Task: estimate the transition-state theory on optB88-vdW//r2SCAN+rVV10 (no better than guessing on published processes) result for the initial uptake of MoO2Cl2 after the inhibitor 2,2,6,6-tetramethyl-3,5-heptanedione (enol) (100 Pa; a layer with a one-molecule gap in each cell wherever it stays) on clean Mo(110) vs. amorphous SiO2 with 4.1 OH/nm² (precursor at 10 Pa) (remark: r2SCAN+rVV10 missed its lab check on sticking probabilities; first steps on ideal surfaces, not a film's selectivity; one patch of a glass that a learned potential made; the slab has a lower form; this approach missed its lab check on selectivity; uptake on Mo(110) may be too high; uptake on SiO2 may be too low).
Answer: orders of magnitude by which uptake on Mo(110) is faster than on SiO2 at 250 °C 0.9, orders of magnitude by which uptake on Mo(110) is faster than on SiO2 at 400 °C 1.7 and orders of magnitude by which uptake on Mo(110) is faster than on SiO2 at 550 °C 2.2